Computed values

a-Si2N2O, reaction Si-N + H2O → Si-OH + H-N of one molecule with one Si-N bond, one site selected as typical, initial bond length 1.75 Å, attacked Si linked to 1 O and 3 N, leaving-group N to 3 Si at 87° and 134° to the bond being broken; r²SCAN+rVV10 (remark: a learned potential made the glass; other bonds change too); zero-point correction to the energy of the molecule beside the bond before it reacts (relative to the free gas and the empty glass): 0.09 eV
Sn substitutional at the S site of freestanding single-layer 2H-MoS2; r²SCAN+rVV10 + SOC (remark: such values missed their lab check); transition level above valence band (+2/+1): -0.74 eV; transition level below conduction band (+2/+1): 2.46 eV; transition level relative to the vacuum level (+2/+1): -6.86 eV; transition level above valence band (+1/0): 0.13 eV; transition level below conduction band (+1/0): 1.60 eV; transition level relative to the vacuum level (+1/0): -5.99 eV
Ca2ZrO4 (Ruddlesden-Popper), -2% biaxially strained (001) film, orthorhombic Pbca, axes as in the undistorted Ruddlesden-Popper cell, a ≤ b; PBEsol on r²SCAN+rVV10 geometries (remark: not checked against measurements); mean Born effective charge of O along a: -2.60 e; mean Born effective charge of O along b: -2.60 e; mean Born effective charge of O along c: -2.48 e
4H-silicon carbide (space group P63mc), C-site vacancy next to P substituting for Si, minimum-energy configuration at every charge state; HSE06 (remark: not checked against measurements); relaxation volume (charge +1, Fermi level at the valence band top): -2.3 Å³; relaxation volume (charge +1, Fermi level at the conduction band bottom): -1.9 Å³; slope of the formation energy with tensile biaxial strain in the (001) plane (charge +1, Fermi level at the valence band top): 245 meV/%; slope of the formation energy with tensile strain under uniaxial stress along [100] (charge +1, Fermi level at the valence band top): 97 meV/%
clean AlN(10-10), band of the N-H stretch of weakly hydrogen-bonded NH2 bonded to Al and N (one mode per cell) at the reacting site after the step N2H4(g) → N2H3* + H* (at two bonded surface atoms (bare Al and bare N)), 1.2 nm² cell; rev-vdW-DF2 (remark: the product may have lower forms); harmonic wavenumber: 3087 cm-1
aqueous-phase Si–O bond scission in the SiO2 cluster model Si(OH)3-OSi(OH)3 by HF in the presence of acetic acid, 1 M pre-complexed etchant, +3 explicit H2O, associative route; PBE0-D3(BJ)/SMD//B3LYP-D4 (remark: this method missed its lab check; the change with temperature is unreliable); log10 of the Eyring rate per bond in s⁻¹ (80 °C, 1 mol/L of preassociated etchant): 3.7
CH2C on the (211) surface of rhodium; rev-vdW-DF2 (remark: this method missed its lab check); formation energy (against CH4(g) and H2(g)): 1.44 eV
monoclinic HfO2 of space group P21/c doped with La (3.12% of cation sites) and Al (3.12% of cation sites), compensated by vacancies on 1.56% of O sites, zero external stress, random alloy modelled by one Hf30LaAlO63 SQS; HSE06 on r²SCAN+rVV10 geometries (remark: not checked against measurements); energy relative to the polar Pca21 phase: -53.4 meV per formula unit
gas-phase dissociative ionization e⁻ + HfMeF2 → HfMeF + F⁺ + 2 e⁻; ωB97M-V//ωB97X-D3(BJ) (remark: not checked against measurements; the spin-orbit correction may lower a closed shell slightly too much); thermochemical threshold energy at 0 K: 24.17 eV
the gas-phase ion-pair formation e⁻ + AlH(NH2) → Al(NH2)⁺ + H⁻ + e⁻; r²SCAN-D4//ωB97X-D3(BJ) (remark: not checked against measurements); thermochemical threshold energy at 0 K: 9.51 eV
zinc sulphide (space group F-43m), cleavage fracture on (110) planes, both surfaces Zn–S terminated, initial interplanar distance 1.91 Å at the cleavage plane; r2SCAN; density of broken bonds: 9.7 per nm²; longitudinal elastic stiffness along the plane's normal: 137 GPa
TaCl5 adsorbate on an ε-TaN(10-11) slab with N termination; optB88-vdW//rev-vdW-DF2 (remark: the same calculation in rev-vdW-DF2 missed its lab check); adsorption energy (negative if bound): -4.25 eV; formation energy (against Ta(s), HCl(g) and H2(g)): -8.56 eV
Ga0.75Sc0.25N:Lu (4.17 cat%), layered hexagonal structure with the layers fixed flat, zero external stress, random alloy modelled by one Ga34Sc12Lu2N48 SQS; r²SCAN+rVV10 (remark: not checked against measurements); lattice constant a: 3.439 Å; lattice constant c: 4.575 Å
Zr5Sn3Si (space group P63/mcm), structure optimized with r2SCAN; r2SCAN; ballistic conductance per area (across the (0001) plane): 0.422 ×10¹⁵ S/m²; ballistic conductance per area (across the (10-10) plane): 0.235 ×10¹⁵ S/m²; ballistic conductance per area (across the (11-20) plane): 0.241 ×10¹⁵ S/m²; ballistic conductance per area (across the (10-11) plane): 0.379 ×10¹⁵ S/m²
AlMe2Cl on clean Cu(110), coverage 0.93 × 10¹⁴ cm⁻², molecular state; vdW-DF2 (remark: the same calculation in r2SCAN+rVV10 missed its lab check; counts from the monomer, though the vapour can be largely dimers); adsorption energy (negative if bound): -0.74 eV
w-ZnO with 2.08% S on the anion sublattice, Zn48O47S periodic cell, no epitaxial constraint, relaxed lattice; r²SCAN+rVV10 (remark: not checked against measurements); longitudinal sound speed along c at open circuit: 6.48 km/s
trimethylsilylated α-cristobalite SiO2(101) (2.4 OSiMe3/nm², 2.4 OH/nm²), B atom (in BCl2; bonded to 2 Cl, and to C of the surface) of reacted BCl3 (split into CH3BCl2 (with CH3 from the slab, with no bond to the surface) and Cl (on Si)), coverage = 0.61/nm2; r²SCAN ΔSCF on r²SCAN+rVV10 geometries (remark: not checked against measurements; one of several forms of this termination; other products may be lower); initial-state part of the B 1s shift (relative to B bonded to 3 Cl in gaseous BCl3): -2.11 eV
reaction Ru(CH3C(O)CC(CH3)O)(acac)(CO)2* → Ru(acac)(CO)2* + CH3C(O)CC(CH3)O* on Al-terminated RuAl(100), acac: acetylacetonate; harmonic transition-state theory on r²SCAN+rVV10//rev-vdW-DF2 (remark: the same calculation in rev-vdW-DF2 missed its lab check on barriers; the barrier may be too low, as DFT didn't follow the whole path); log10 of the backward rate constant in s⁻¹ (300 °C, per site at unit coverages): -2.1
V_O defect in amorphous In-Ga oxide, In/Ga = 1/1, N = 180 atoms, sample 4; DD-PBE0 (remark: a learned potential made the glass; not checked against measurements; corrected for the glass's own relaxation); long-range migration barrier from the deepest site (charge +2): 1.76 eV
the gas-phase dissociative ionization e⁻ + MoO2Cl(OiPr) → MoOCl(OiPr) + O⁺ + 2 e⁻; PBE0-D3(BJ)//ωB97X-D3(BJ) (remark: not checked against measurements); thermochemical threshold energy at 0 K: 19.97 eV
gas-phase formation of Cl⁻ and GaCl2(NH3) from the loosely held adduct GaCl3(NH3)⁻; ωB97M-V//ωB97X-D3(BJ) (remark: not checked against measurements); dissociation energy at 0 K: 1.79 eV
c-[CH2CH2CH2CH2CH2] adsorbed on Mo3Si(110) with Si termination; detailed balance with unit sticking on rev-vdW-DF2 (remark: this method missed its lab check on binding energies); log10 of the desorption rate constant in s⁻¹ (200 °C): 11.2; log10 of the desorption rate constant in s⁻¹ (300 °C): 12.0; log10 of the desorption rate constant in s⁻¹ (400 °C): 12.5
an O vacancy in amorphous In-Zn oxide (In:Zn = 1:3), 153-atom sample no. 1; HSE06 (relaxed in HSE06) (remark: a learned potential made the glass; not checked against measurements; the RPA puts such levels lower in energy); transition level below conduction band (+2/0, between each charge's most stable site): -0.19 eV
SiH2(NHtBu)2 adsorbed on amorphous Al2O3 with 7.2 OH per nm², coverage 0.45 × 10¹⁴ cm⁻², molecular state; RPBE-D3//r²SCAN+rVV10 (remark: not checked against measurements; one small patch, and a learned potential made the glass; the surface is metastable, as it has a lower form); adsorption energy (negative if bound): -1.23 eV